Calculated properties

[rev-vdW-DF2] clean (111) surface of rhodium, band of the rock of CH3 bonded to N (the 3rd highest in wavenumber of 3 such; one mode per cell) at the reacting site before the step NMe2* + H* → HNMe2 (earlier: HNMe2 dissociates at a bond to H), computational cell 1.0 nm² in area (remark: not checked against measurements): per-cell infrared absorption intensity for light polarized normal to the surface = 0.0 km/mol
[harmonic transition-state theory on rev-vdW-DF2] adsorbed CC(O)CC(CF2)O → adsorbed CCCC(CF2)O + adsorbed O on η2-CuAl(001) with Al/Cu termination, lattice axes labelled so that b < c < a (remark: this method missed its lab check on barriers; the surface itself rearranges): log10 k_f(200 °C) in s⁻¹ = 2.2, log10 k_f(300 °C) in s⁻¹ = 4.2, log10 k_f(400 °C) in s⁻¹ = 5.6, log10 k_b (s⁻¹ per site, unit coverages) at 300 °C = -3.2
[RPBE on r²SCAN geometries] Ni2Al3 in P-3m1, No. 164, migration of the aluminum vacancy, self-diffusion, μ limits set by elemental reference phases or by vacancy formation energy reaching zero, no competing compounds included (remark: the same calculation in r2SCAN missed its lab check; diffusion in real samples may be far faster): Q with thermal equilibrium vacancies (Ni-rich limit) = 2.42 eV, Q with thermal equilibrium vacancies (Al-rich limit) = 3.41 eV
[transition-state theory on HSE06-D3(BJ)//r²SCAN+rVV10 with a ωB97M-V cluster correction] α-cristobalite SiO2(101) with a single-silanol surface concentration of 4.9 × 10¹⁴ cm⁻², reaction O-Al(OH)(OiPr)* + H2O → O-Al(OH)2* + iPrOH (co-reactant's ligand exchange; following O-H* + AlMe2(OiPr) → O-AlMe(OiPr)* + CH4 and then O-AlMe(OiPr)* + H2O → O-Al(OH)(OiPr)* + CH4; the grafted Al is bonded to one O and one OH of the surface), simulation box cross-sectional area: 1.63 nm2 (remark: r2SCAN+rVV10 missed its lab check on barriers; the products lie above the transition state): base-10 log of the elementary-step rate constant, in s⁻¹, from the adsorbed initial state at 100 °C = 8.6, base-10 log of the elementary-step rate constant, in s⁻¹, from the adsorbed initial state at 200 °C = 9.5, base-10 log of the elementary-step rate constant, in s⁻¹, from the adsorbed initial state at 300 °C = 10.1, base-10 log of the elementary-step rate constant, in s⁻¹, from the adsorbed initial state at 400 °C = 10.5
[r²SCAN on r²SCAN+rVV10 geometries] clean monoclinic ZrO2(-111) surface, surface Zr atom (bonded to 6 O, and to O of the adsorbate; 1.4 Å below the adsorbate-free surface's top heavy atom; one of 2 alike) beside intact adsorbed O3, adsorbed at a surface density of 0.75 × 10¹⁴ per cm²: Bader effective charge of zirconium in the ground state = 2.63 e, Bader charge on core-ionised Zr, counting the hole's positive charge = 2.67 e, initial-state Zr 3d5/2 CLS range over like atoms (max − min) = 0.25 eV
[HSE06] hexagonal lanthanum oxide in P-3m1, No. 164, complex of germanium on the lanthanum site and an oxygen vacancy defect, charge 0, spin 1/2, on the O site with 4 La at a mean 2.39 Å, about Cs symmetry, nucleus: La with 7 O at 2.40 to 2.74 Å, 5.59 Å from the atom with the most spin (remark: this charge is never the stable one; the isotropic part lacks core polarization): ¹³⁹La Fermi contact hyperfine coupling = 9.93 MHz, lanthanum-139 axial hyperfine parameter b (with A∥ = a + 2b) = 1.09 MHz
[HSE06 at r²SCAN's lattice] ordered Hf0.5Zr0.5O2 in Pc, No. 7, complex of lanthanum on the zirconium site and a hydrogen interstitial defect, polar orthorhombic phase, Hf and Zr in alternate (001) planes, charge 0, C1 symmetry, local vibrational mode: the highest of 2, mainly a stretch of O-H: harmonic frequency = 3656 cm⁻¹
[HSE06 at r²SCAN's lattice] zinc-blende gallium arsenide, nitrogen interstitial defect, charge +1, Cs symmetry, local vibrational mode: the highest of 3, mainly a stretch of Ga-N (remark: the structure may be metastable in r2SCAN): ω_harm (64-site cell, 1 k-point) = 714 cm⁻¹
[HSE06 on r²SCAN geometries] a-In–Ga–Zn–O with cation ratio In:Ga:Zn = 2:1:3, Zn atom (bonded to 4 O; 3.13 Å from the defect) at an O vacancy holding one H (charge -1; as H on metal; the missing O was bonded to 1 In, 1 Ga and 1 Zn; nearest metals Zn at 1.7 Å, Ga at 1.7 Å, In at 2.3 Å, In at 2.8 Å and Zn at 3.2 Å) (remark: such values missed their lab check; a learned potential made the glass; it may ionize in a larger cell; metals trap two of the electrons, and in HSE06 such forms are almost never as stable as charge +1): ⁶⁷Zn quadrupolar coupling constant C_Q = 28.8 MHz
[r²SCAN+rVV10] F-terminated Si(100)-(2×1) (one F per dimer atom), etch step (*Si)2(*SiF)SiF + ClF(g) → (*Si)2SiF2 + *SiClF (ClF breaking the Si-Si dimer bond), simulation box with 1.18 nm² in-plane area: Si-F distance at the transition state (a bond that the reaction forms) = 4.53 Å, Si-Cl distance at the transition state (a bond that the reaction forms) = 3.01 Å, fluorine–chlorine separation in the transition state for the bond that breaks = 1.66 Å, TS bond distance of the Si–Si bond cleaved in the reaction = 2.54 Å
[RPBE on rescaled r²SCAN geometries] tantalum in P4_2/mnm, No. 136, helium interstitial defect, competing low-energy geometry, He–Ta coordination number 4, d(He–nearest ideal Ta site) = 1.88 Å (remark: not checked against measurements): energy relative to the most stable r2SCAN site (He with 4 Ta neighbors) excluding zero-point energy = 0.23 eV
[r²SCAN+rVV10 on rev-vdW-DF2 geometries] (111) face of bare iridium, ordered monolayer of C6H6O (R-OH → RO* + ½ H2, R = phenyl), 4.49 molecules/nm², 2 per cell (remark: not checked against measurements): WF of the uncoated surface = 5.64 eV
[r²SCAN ΔSCF] amorphous In-Ga-Zn oxide (In:Ga:Zn = 2:3:1), Ga atom (with a share of the trapped electrons; neighbours O at 1.87, 1.89 and 1.91 Å; nearest metal In at 2.62 Å; 1.72 Å from the defect) at an O vacancy holding one H (charge -1; as H on metal; the missing O was bonded to 1 In and 2 Ga; nearest metals Ga at 1.7 Å, In at 1.8 Å, Ga at 2.1 Å, Ga at 3.0 Å and Ga at 3.5 Å) (remark: not checked against measurements; a learned potential made the glass; the structure isn't a minimum in HSE06; metals trap two of the electrons, and in HSE06 such forms are almost never as stable as charge +1; includes a lasting rearrangement of the glass; without the cell's charged background, about 0.2 eV higher per unit of positive charge): ΔE_B(Ga 2p) with respect to the pristine-film Ga average = -0.45 eV
[PBEsol on HSE06 geometries] HfSiO4 in I41/amd, Al on Si's site next to P on Si's site, charge -1, spin 1/2, about C1 symmetry, nucleus: P with 4 O at 1.60 to 1.69 Å, part of the defect and with the most spin (remark: this charge is never the stable one; the isotropic part lacks core polarization; in a test radical the isotropic part was over 25% off the all-electron value): ³¹P Fermi contact hyperfine constant = 2744 MHz, dipolar ³¹P hyperfine coupling T (A∥ = A_iso + 2T) = 112 MHz
[r²SCAN+rVV10 on rescaled rev-vdW-DF2 geometries] S migration (outward) at ZrSi2(021) (Si termination), c < a < b, 1.6 S nm⁻², lowest-energy site ≤ 2.58 Å deep to lowest-energy surface site (remark: not checked against measurements; metastable, as a structure with a displaced host atom lies over 1 eV lower): effective barrier for the overall process, ZPE not included = 0.32 eV
[HISS + transition-state theory with r²SCAN prefactors] interstitial H in amorphous In-Si oxide (In:Si = 5:1), 155-atom sample no. 2 (remark: a learned potential made the glass; the activation energy is too high, to judge by measurements on In-Ga-Zn oxides): log10 of the defect diffusion coefficient in cm²/s for charge state +1 at 100 °C = -20.8, log10 of the defect diffusion coefficient in cm²/s for charge state +1 at 200 °C = -16.6, log10 of the defect diffusion coefficient in cm²/s for charge state +1 at 300 °C = -13.9, log10 of the defect diffusion coefficient in cm²/s for charge state +1 at 400 °C = -12.0
[r²SCAN ΔSCF] amorphous In-Ga-Zn oxide (In:Ga:Zn = 1:3:6), O atom (neighbours Ga at 1.80 Å (which has 4 O), Zn at 1.94 Å (4 O), Zn at 1.99 Å (4 O)), defect-free, quenched sample 7 (remark: not checked against measurements; a learned potential made the glass): ΔE_B(O 1s) with respect to the pristine-film O average = -0.39 eV
[rev-vdW-DF2//r²SCAN+rVV10] W(110) + 0.5 ML O (2×1, 3-fold hollow) + 14.2 Cl(ads) per nm², reaction 1/2 Cl2(g) → Cl(surface), periodic surface cell, 1.13 nm² in area (remark: r2SCAN+rVV10 missed its lab check; a rebuilt layer, which a real surface needn't reach): ΔE_r averaged over coverage from 0 to this value = -1.41 eV, mean ΔE_rxn from 10.6 nm⁻² up to this coverage = -0.92 eV
[r²SCAN on r²SCAN+rVV10 geometries] clean (100) surface of TiN, surface Ti atom (bonded to 5 N, and to Cl of the adsorbate; level with the adsorbate-free surface's top heavy atom; one of 3 alike) beside reacted GaCl3 (split into ClGa (on Ti) and 2 × Cl (on Ti)), adsorbed at a surface density of 0.86 × 10¹⁴ per cm² (remark: other products may be lower): Bader effective charge of titanium in the ground state = 1.91 e, Bader charge on core-ionised Ti, counting the hole's positive charge = 1.53 e, initial-state Ti 2p3/2 CLS range over like atoms (max − min) = 0.08 eV
[r²SCAN] amorphous indium-gallium oxide (1:1 In:Ga), O atom (bonded to 2 In and 1 Ga; 2.75 Å from the defect) at an O vacancy holding one H (charge +1; as H on metal; the missing O was bonded to 2 In and 1 Ga; nearest metals Ga at 1.7 Å, In at 2.2 Å, In at 2.3 Å, In at 3.6 Å and In at 3.7 Å) (remark: not checked against measurements; a learned potential made the glass; without the cell's charged background, about 0.2 eV higher per unit of positive charge; with the core hole its sign may differ): initial-state chemical shift of the O 1s binding energy from its mean in the defect-free film = 0.01 eV, initial-state O 1s core-level shift (CLS) from the same atom's binding energy in the pristine structure = 0.19 eV
[PBEsol on r²SCAN geometries] Ta2N in P-31m, K migration by the vacancy mechanism, on Ta's site, paired with a vacancy of Ta, rich limits set by the pure elements or spontaneous vacancies, ignoring other compounds (remark: the same calculation in r2SCAN missed its lab check; diffusion in real samples may be far faster): Q with thermal equilibrium vacancies (Ta-rich limit) = 6.35 eV, Q with thermal equilibrium vacancies (N-rich limit) = 4.76 eV
[PBEsol ΔSCF on HSE06 geometries] amorphous ZrO2 on amorphous Al2O3, O atom (bonded to 1 Al at 1.75 Å and 1 Zr at 1.94 Å with an angle of 177°; 1.5 Å from the defect's centre; 0.4 Å into the amorphous Al2O3 from the interface) at an O vacancy (charge +2; 0.5 Å into the amorphous Al2O3 from the interface) in a stack (remark: atoms' shifts narrowly missed their lab check; one small model of the interface; includes a wider rearrangement of the stack; includes this model's interface dipole; not converged with the cell's size): ΔE_B(O 1s) referenced to the average line position inside the a-ZrO2 layer without the defect = 0.45 eV, initial-state O 1s CLS vs. the mean line of the defect-free a-ZrO2 interior = 0.13 eV
[G₀W₀@r²SCAN + r²SCAN relaxation energies] sphalerite (zinc sulfide), aluminum interstitial defect (remark: a lower state may be missing; the guest may have taken a host atom's site; the host's gap may be too narrow; not converged with the cell's size; not checked against measurements): trap level E_t − E_v (+1/−1) = 3.50 eV
[r²SCAN] a-In–Ga–Zn–O with cation ratio In:Ga:Zn = 1:4:1, Ga atom (bonded to 5 O at 1.87 to 2.08 Å), quenched, defect-free, sample ID 4 (remark: such values missed their lab check; a learned potential made the glass): nuclear quadrupole coupling constant C_Q of ⁷¹Ga = -17.9 MHz, quadrupolar asymmetry = 0.31